* HZO (HfZrO₄) (P1̄), P substitutional on O, ordered alloy, Wyckoff 2i, site environment 1 Hf + 2 Zr + 1 O, d_avg = 2.20 Å: HSE06 shortest P–Zr separation, defect charge -1 2.41 Å, phosphorus displacement from the lattice site in the -1 charge state 0.91 Å